Simulation summary

[DD-PBE0 + transition-state theory with r²SCAN prefactors] oxygen vacancy (V_O) in amorphous indium zinc oxide with In:Zn = 1:3, sample #1, 153 atoms (remark: a learned potential made the glass; not checked against measurements; corrected for the glass's own relaxation): activation energy of the defect's diffusivity at charge +2, 100 to 400 °C = 1.46 eV, lg(D0 / cm² s⁻¹), charge state +2, Arrhenius fit over 100–400 °C = -1.3
[HSE] sinoite (Si2N2O), Co on the Si site (CoSi), overall spin moment 5 μB when the defect charge is 0, 4 μB when it is -1: ΔQ in the one-dimensional configuration coordinate diagram (0/-1) = 1.19 amu^½ Å, largest single-atom relaxation between charge states 0 and -1 = 0.14 Å
[r²SCAN molecular dynamics] SiC (space group No. 186), knocked-on carbon atom, 4H polytype, PKA on one of the inequivalent sites with 4 Si nearest neighbors, 192-atom supercell at 0 K, recoil along [0.01 0.04 -0.05 1], 69° from the direction to a bonded neighbor, impact parameter 0.1 Å with the Si atom 3.1 Å ahead: maximum displacement of the primary knock-on atom after a recoil of 35.7 eV = 2.08 Å, maximum displacement of the primary knock-on atom after a recoil of 42.8 eV = 2.15 Å, maximum displacement of the primary knock-on atom after a recoil of 51.4 eV = 2.20 Å, maximum displacement of the primary knock-on atom after a recoil of 61.6 eV = 2.26 Å, maximum displacement of the primary knock-on atom after a recoil of 67.5 eV = 2.29 Å, maximum displacement of the primary knock-on atom after a recoil of 74 eV = 2.32 Å
[r²SCAN] ZB GaAs, Li interstitial paired with antisite Ga on the As sublattice (Li_i–Ga_As), charge 0, Cs but nearly C3v symmetry, atom: the defect's Li, with 7 Ga and 3 As as neighbours (remark: a nearby empty level may soften the modes too much): largest eigenvalue of the on-site force-constant matrix (all other atoms held fixed) = 3.74 eV/Å², self-force constant along the middle principal axis with the rest of the lattice frozen = 3.11 eV/Å², minimum principal value of the onsite force-constant tensor Φii (all other atoms clamped) = 3.02 eV/Å²
[HSE] diamond (C), substitutional O atom paired with a substitutional O atom (OC–OC), charge -1, spin 1/2, about Cs symmetry, nucleus: C with 4 C at 1.49 to 1.55 Å, 1.49 Å from the atom with the most spin: ¹³C isotropic hyperfine parameter a_iso = -24.3 MHz, dipolar ¹³C hyperfine coupling constant T (A∥ = a_iso + 2T) = 0.91 MHz, net unpaired spin inside the atomic Voronoi polyhedron = -0.006 electrons, l = 0 projected spin population in the atom's PAW sphere = -0.004 electrons, p-projected spin magnetization within the atom's PAW sphere = -0.017 electrons
[HSE06 ΔSCF on r²SCAN+rVV10 geometries] a-Al2O3 with F coverage of 7.2 nm⁻², surface Al atom (bonded to F and 4 O, and to Cl of the adsorbate; 1.9 Å below the adsorbate-free surface's top heavy atom) beside intact adsorbed Cl2, at a coverage of 0.90/nm² (remark: its lab check passed, but had no case like this; one small patch, and a learned potential made the glass; the surface is metastable, as it has a lower form; its calibration, in a metal, may not carry over): binding energy Eb of the aluminum 2p3/2 level with respect to the vacuum level of the surface without adsorbates (calibrated to one measured line) = 81.95 eV
[harmonic transition-state theory on RPBE//rev-vdW-DF2] splitting of surface-bound WBr5 into adsorbed WBr4 and one bromine adatom on the silicon-terminated (112) face of tetragonal WSi2 precovered with 5.6 iodine atoms per square nanometer, 1.24 nm² surface supercell (remark: the layer has a lower arrangement that the search missed; the surface itself rearranges; the layer rearranges into a higher form than its reference, and a lower one may exist; may include a further rebuilding of the surface; any barrier to entering the layer is left out; may be too fast, as any rise to the separated fragments isn't counted): decadic logarithm of the reactive sticking coefficient at 300 °C in the absence of blocking by the layer = -21.9
[DD-RSH-CAM + a hydrogenic model with r²SCAN's band mass] MgZn3Se4 (space group P-43m), Er on Mg's site, an ordered alloy (remark: this method missed its lab check; 4f levels left out): (+/0) donor level above the valence band = 3.34 eV, (+/0) donor level below the conduction band = 0.03 eV
[GGA-PBEsol] Σ5 (210)[001] symmetric tilt GB in CsCl-type RuAl with Mn on Ru sites, areal solute density 0.84 atoms/nm²: Mn solute magnetic moment = 2.85 μ_B
[r²SCAN] polar o-HfO2 co-doped on the cation sublattice with Sr (6.25%) and W (6.25%), zero stress, single Hf28Sr2W2O64 SQS, homogeneous polarization switching via the tetragonal phase (remark: not checked against measurements): polarization switching barrier = 30.9 meV per formula unit, total energy change on polarization reversal with the dopant configuration frozen = -12.7 meV per formula unit, ½ΔP on switching, c-axis component = 49.1 μC cm⁻²
[DD-r²SCAN + one-dimensional multiphonon theory with HSE06 coupling] low quartz (SiO2), F interstitial paired with Hf on the Si site (F_i–Hf_Si), total spin moment of 1 μB in the 0 charge state and 0 μB in the -1 charge state, with a metastable structure in the -1 charge state (remark: from an extrapolated curve; other routes probably dominate; such values missed their lab check badly, and real capture can be far faster): direct non-radiative multiphonon capture cross-section for holes at 300 K, defect initially in charge state -1 = 8e-18 cm²
[HSE06 on r²SCAN geometries] amorphous indium gallium zinc oxide with an atomic ratio of In:Ga:Zn = 10:1:1, In atom (bonded to 5 O; 3.63 Å from the defect) at an O vacancy holding one H (charge -1; as H on metal; the missing O was bonded to 4 In; nearest metals In at 2.0 Å, In at 2.0 Å, In at 2.5 Å, In at 2.5 Å and Zn at 3.4 Å) (remark: such values missed their lab check, which had only other elements; a learned potential made the glass; it may ionize in a larger cell; metals trap two of the electrons, and in HSE06 such forms are almost never as stable as charge +1): ¹¹⁵In NQCC (C_Q) = 111 MHz
[transition-state theory on ωB97M-V//r²SCAN+rVV10] (0001) facet of LaF3, ligand transfer F* + MoO2Cl2 → Cl* + MoO2FCl, which hands Cl to a top La atom (originally bonded to 9 F), surface unit cell of 1.33 nm² (remark: r2SCAN+rVV10 missed its lab check on barriers; a higher saddle may lie on the way; a lower path may exist; the products lie above the transition state): common logarithm of the elementary-step rate constant in s⁻¹ at 150 °C, referenced to the adsorbed state = 10.5, common logarithm of the elementary-step rate constant in s⁻¹ at 250 °C, referenced to the adsorbed state = 10.9, common logarithm of the elementary-step rate constant in s⁻¹ at 350 °C, referenced to the adsorbed state = 11.1
[r²SCAN ΔSCF on r²SCAN+rVV10 geometries] hydroxylated monoclinic HfO2 (-111) facet with 2.3 terminal OH and 2.3 μ-OH groups per nm², Br atom (in Br3Si; bonded to Si, and to Hf of the surface; one of 2 alike) of reacted SiBr4 (split into Br3Si (on Hf and O) and Br (on Hf)), at a coverage of 0.76/nm² (remark: its lab check passed, but had no case like this; other products may be lower): binding energy Eb of the bromine 3d5/2 level with respect to the vacuum level of the surface without adsorbates (calibrated to one measured line) = 74.71 eV
[r²SCAN on HSE06 geometries] bixbyite Y2O3, F on the O site paired with F on the O site (FO–FO), charge +1, spin 1/2, about C1 symmetry, nucleus: O with 4 Y at 2.21 to 2.30 Å, 4.66 Å from the atom with the most spin (remark: this charge is never the stable one; in a test radical the isotropic part was over 25% off the all-electron value): ¹⁷O Fermi contact term = -16.5 MHz, ¹⁷O anisotropic HFCC A_aniso (A∥ = A_iso + 2A_aniso) = -3.93 MHz
[rev-vdW-DF2] SiClCH2CHCH2(ads) on CoSi2(110) with Co/Si termination (remark: this method missed its lab check; the surface itself rearranges): energy of formation from CH4(g), SiH4(g), HCl(g) and H2(g) = 0.35 eV
[PBEsol on r²SCAN geometries] ZrSi2 (space group No. 63), Y diffusion by exchange with a vacancy, substitutional on the Zr site, bound to V_Zr, lattice parameters c < a < b (remark: the same calculation in r2SCAN missed its lab check): diffusion activation energy at constant vacancy concentration = 5.26 eV
[HSE] V_Si near the SiO2/Si0.5Ge0.5(001) interface (Si0.5Ge0.5 pseudomorphic to Si), z = 4.9 Å into Si0.5Ge0.5, with z = 0 at interface 1, site surrounded by 2 Ge and 2 Si nearest neighbours (remark: one site in one model; a nearby site is lower; a lower state of another sort isn't counted; a broken-symmetry spin state; this method missed its lab check): E(0/-1) − EV, with EV of Si0.5Ge0.5 = 0.08 eV, (0/-1) charge transition level below the CBM of Si0.5Ge0.5 = 0.66 eV, trap energy ET − EV for the 0/-1 transition, with respect to the a-SiO2 valence band = 4.05 eV, E_CBM(a-SiO2) − ε(0/-1) = 3.42 eV
[GGA-PBEsol] Ir grain-boundary diffusion in fcc Rh along the Σ5 (310)[001] symmetric tilt boundary (remark: the same calculation in r2SCAN missed its lab check): diffusion barrier of the Ir interstitial or interstitialcy along [001] = 0.41 eV
[HSE06 ΔSCF on r²SCAN+rVV10 geometries] bare anatase TiO2(101), F atom (bonded to C, and to Ti of the surface; one of 2 alike) of intact adsorbed hexafluorobutadiene, coverage 0.86 per nm² (remark: its lab check passed, but had no case like this; at best metastable, as a reacted form is lower): binding energy Eb of the fluorine 1s level with respect to the vacuum level of the surface without adsorbates (calibrated to one measured line) = 693.40 eV
[r²SCAN molecular dynamics] H-Si(100)(2×1) with one Si-H bond on each dimer atom, one impact of a neutral 50 eV Ar atom, incident at 55° from the normal, on a line that passes 1.74 Å from H 1.4 Å above the top and 0.54 Å from H 1.4 Å above the top, slab at 0 K, at the moment of the greatest force on the projectile (remark: one trajectory, not a mean): force acting on the projectile = 27.5 eV/Å, distance from the impinging particle to its closest silicon neighbor = 1.59 Å, projectile depth below the topmost host atom (negative if above) = -1.16 Å, E_kin,proj = 32.47 eV
[binary-encounter-Bethe (BEB) theory on G0W0 levels//ωB97X-D3(BJ)] gaseous SiMe3(NHMe), name: trimethyl(methylamino)silane (remark: this method missed its lab check): maximum total electron-impact ionization cross section = 18.9 Å²
[HSE06-D3(BJ)//r²SCAN+rVV10] unpassivated Ge(100) p(2×2) surface with buckled dimers, reaction InMe2* → InMe* + Me* (further dissociation; following InMe3 → InMe2* + Me*; the grafted In is bonded to two Ge of the surface), surface cell area 1.28 nm² (remark: not checked against measurements): activation energy barrier (Ea) = 0.34 eV, activation energy for the back reaction = 1.06 eV
[LAK on r²SCAN geometries] amorphous In-Ga-O with In:Ga = 1:5, Ga atom (bonded to 4 O at 1.82 to 1.88 Å) (the higher in coupling of 2 such), melt-quench model no. 5, without defects (remark: such values missed their lab check; a learned potential made the glass): nuclear quadrupole coupling constant C_Q of ⁷¹Ga = 15.4 MHz